DFT results

compound & case & functional & remark & harmonic Gibbs free energy of adsorption at 10 Pa and 200 °C [eV] & harmonic Gibbs free energy of adsorption at 10 Pa and 300 °C [eV] & harmonic Gibbs free energy of adsorption at 10 Pa and 400 °C [eV] \\
\hline
Al(CH3)3 adsorbed on Al/Cu-terminated θ-CuAl2(101) & - & optB88-vdW//rev-vdW-DF2 & the same calculation in rev-vdW-DF2 missed its lab check on binding energies; some starts fell apart, so it may be short-lived & 0.41 & 0.67 & 0.93 \\
adsorbed CH$_{2}$CCHCCH on Al-terminated NiAl(100) & - & rev-vdW-DF2 & this method missed its lab check on binding energies & -3.01 & -2.68 & -2.36 \\
AlH2(iPr-amd) adsorbed on Al/Cu-terminated η2-CuAl(001) (axes b < c < a) & iPr-amd: N,N'-diisopropylacetamidinate & r2SCAN+rVV10//rev-vdW-DF2 & the same calculation in rev-vdW-DF2 missed its lab check on binding energies & -0.93 & -0.62 & -0.30 \\
surface-bound SiH$_{3}$CH$_{3}$ on (10$\bar{1}$1)-oriented hexagonal MoSi$_{2}$ with silicon termination & - & optB88-vdW//rev-vdW-DF2 & the same calculation in rev-vdW-DF2 missed its lab check on binding energies & 0.65 & 0.85 & 1.06 \\